We ran PBEsol on r2SCAN+rVV10 geometries on rutile TiO₂ with 1 Ti replaced by In and 1 by V in a supercell of 16 formula units (most stable configuration found, cell and ions fully relaxed, Cm symmetry, ideal rutile axes (a ≤ b)) (remark: not checked against measurements) and found that its mean V Born charge Z* parallel to a is 6.12 e, its mean vanadium dynamical effective charge along the b axis is 6.12 e, its average Born effective charge of V along the c axis is 6.29 e, its mean O Born charge Z* parallel to a is -2.96 e, its mean oxygen dynamical effective charge along the b axis is -2.96 e and its average Born effective charge of O along the c axis is -3.54 e.